Simulation summary

Q: What does PBE0-D3(BJ)/SMD//B3LYP-D4 give for Si–Br bond rupture by F⁻(aq) in the post-halogen-etch silicon model cluster Si(SiH3)3–Br (3 further explicit waters, etchant at 1 mol/L, associative path) (remark: this method missed its lab check; rough, as its top isn't a saddle)?
A: The Gibbs energy barrier at 25 °C (largest rise from the reactants or any minimum reached first) is 54.2 kJ/mol and the log10 of the Eyring rate per bond in s⁻¹ (25 °C, 1 mol/L of etchant) is 3.3.

Task: estimate the B2GP-PLYP-D3(BJ)//ωB97X-D3(BJ) result for gaseous Mo(OEt)⁻ (quintet, anion of: ethoxomolybdenum).
Answer: electronic energy of the septet relative to the quintet 0.25 eV

Task: estimate the optB88-vdW//r²SCAN+rVV10 result for the reaction Hf(NEtMe)4 → C12H31HfN4* + H* (by C-H scission; Hf(NEtMe)4 = tetrakis(ethylmethylamido)hafnium) on bare Cu(111) slab (1.48 nm² cell) (remark: not checked against measurements).
Answer: reaction energy (from the separated reactants to the adsorbed products) -1.23 eV

Q: What does PBEsol on r²SCAN geometries give for an additional aluminum atom in the amorphous Mo2C matrix (relaxed from the largest voids, mean over sites) (remark: not checked against measurements; a learned potential made the glass)?
A: The solution energy (against bulk Al) is 0.84 eV.